DFT results

ordered Mg<sub>2.5</sub>Zn<sub>0.5</sub>In [#12], neutral missing In atom, vs. pure elements, 32 atoms/cell / DFT-r2SCAN / formation energy 0.8 eV
Al<sub>6</sub>N<sub>2</sub>P<sub>3</sub>As [#8], Pb-on-Al substitution (site 6 of 6), 1 in every 18 substituted / DFT-HSE06 / substitution energy 3.7 eV
ordered In<sub>0.5</sub>Ga<sub>0.5</sub>P<sub>0.75</sub>As<sub>0.25</sub> [#38] / DFT-HSE06 / calculated widest gap near the Fermi level 1.399 eV / calculated gap between filled and empty levels 1.399 eV
Co<sub>4</sub>AgAl<sub>5</sub> [#123] / HISS / calculated band gap 0.0 eV